crystal & system & theory & remark & ΔG at 400 °C with each gas at 1 bar [eV] \\
\hline
reaction 9/2 [Cu(Me-amd)]2(g) + 9 [Al(CH3)2Cl]2(g) → Cu9Al4(s) + 9 Al(Me-amd)Cl2(g) + 5 Al(CH3)3(g) + 21 CH3(g) & Me-amd: N,N'-dimethylacetamidinate & r2SCAN+rVV10//rev-vdW-DF2 & this method missed its lab check, putting depositions too far uphill & -1.13 \\